First-principles data

* polar o-phase (Pca21) HfO2 (011) film with 8 layers of metal ions and vacuum on both sides, polar axis c, with 1 × (O²⁻ added on the positive face and O²⁻ taken off on the negative face) per 37 Å² cell: r2SCAN on r2SCAN+rVV10 geometries (remark: not checked against measurements; includes the effect of the field from its faces' net charge; it may have no barrier to the lower form; only metastable) surface excess energy per unit area relative to the parent crystal, averaged over both sides 1.908 J/m^2, energy above the bulk monoclinic (P21/c) polymorph 614.7 meV per cation
* polar o-phase (Pca21) ZrO2 (111) film with 5 layers of metal ions and vacuum on both sides, polarization along c, fluorine substituted for oxygen 2:1 on both surfaces, 1 O replaced per surface per 46 Å² cell: r2SCAN on r2SCAN+rVV10 geometries (remark: not checked against measurements; includes the effect of the field from its faces' net charge; it may have no barrier to the lower form; only metastable) slab excess energy over the bulk crystal and isolated HF and H2O at 0 K, divided by the combined area of both faces 0.505 J/m^2, E − E_ref (ref.: bulk monoclinic P21/c with isolated HF and H2O at 0 K) 194.3 meV per cation, substitution energy per O replaced with 2 F, relative to the clean slab, with HF as reactant and H2O as by-product (negative if exothermic) -2.408 eV
* free-standing (110) slab of tetragonal (P42/nmc) Hf0.5Zr0.5O2 with 5 cation layers, indices based on a 3.6 × 3.6 × 5.2 Å unit cell, layered Hf/Zr ordering, bare surfaces: LDA on r2SCAN+rVV10 geometries (remark: not checked against measurements; the film left that phase as it relaxed, and what it became depends on the search) surface excess energy per unit area relative to the parent crystal, averaged over both sides 1.615 J/m^2, energy above the bulk monoclinic (P21/c) polymorph 613.4 meV per cation, absolute difference in E_vac between the top and bottom surfaces 0.08 eV